First-principles data

PBE predicts that TiVCo2Si2 (Pmc21, no. 26) (ε_[001] = -2.4%, uniaxial) has a longest distance from Co to its first shell of neighbours of 2.773 Å and a mean transverse strain of 0.703 %. PET-OMAD-S (machine-learned potential) predicts that Sn2GeSi (P3m1, no. 156) has a bulk modulus of 53 GPa.